Calculated properties

alpha-bismuth selenide
functional: PBE+D3(BJ)
C44: 29.11 GPa
νH: 0.247

In3Al2PAs4 (R3m)
functional: SevenNet-0 (machine-learned potential)
C44: 14.49 GPa
νH: 0.332
Vickers hardness predicted by an empirical model: 2.909 GPa
isotropic aggregate VP: 4.082 km/s
aggregate shear-wave velocity VS: 2.047 km/s
ΘD (elastic): 229.8 K

ordered CuGa0.5Al0.5O2 (#164)
functional: SevenNet-l3i5 (machine-learned potential)
C44: 32.46 GPa
νH: 0.327
isotropic aggregate VP: 6.707 km/s
aggregate shear-wave velocity VS: 3.399 km/s
ΘD (elastic): 513.6 K

Li6AgZn (#166)
functional: PET-OMat-S (machine-learned potential)
C44: 6.94 GPa